(110) Pb3Se2Te surface (space group P2/m), 11.4 Å thin film
functional: DFT-PBEsol
E_vac − E_CBM: 4.23 eV

Be6NiZn intermetallic (space group R-3m), iron at the beryllium position (next to 10 Be, 1 Ni and 3 Zn), 1 out of 24
functional: DFT-HSE06
energy of substitution: 0.64 eV

Sn4As3S (space group Cmmm)
functional: DFT-HSE06
remark: doubtful: the cell's symmetry or starting geometry may have kept it from a lower structure
DOS within ~0.4 eV of EF: 0.364 states/eV per atom

Ti3Pt2PdZn2Al (space group Amm2), manganese at the titanium position (site 1 of 2), 11.1% Mn doping
functional: DFT-r2SCAN
remark: doubtful: the cells may be in different spin or electronic states, so their differences needn't come from the stated change
DOS within ~0.4 eV of EF: 0.508 states/eV per atom

In4Ga2P3As3 (space group Pm), zinc at the gallium position (next to 1 As and 3 P), 1 out of 4
functional: optB88-vdW
theoretical widest DOS gap near the Fermi level EF: 0.250 eV
theoretical occupied-unoccupied gap: 0.000 eV

SnGe4SiN8 (space group F-43m), gallium at the germanium position, 6.25% Ga doping
functional: DFT-r2SCAN
theoretical widest DOS gap near the Fermi level EF: 2.383 eV
theoretical occupied-unoccupied gap: 0.000 eV

Ba2ZnO2Cl2 (space group C2/m), antimony at the zinc position, 1 out of 6
functional: DFT-HSE06
theoretical widest DOS gap near the Fermi level EF: 2.256 eV
theoretical occupied-unoccupied gap: 1.782 eV
M_tot per cell: 1 Bohr magnetons
largest local magnetic moment (spin contribution): 0.124 Bohr magnetons

Rh3Al intermetallic (space group I4/mmm), (100)-oriented surface, 5.7 Å thin film
functional: DFT-r2SCAN
average nearest-neighbor distance: 2.611 Å
separation of the film's two opposite outermost atomic planes: 3.755 Å
separation of the closest pair of atoms: 2.592 Å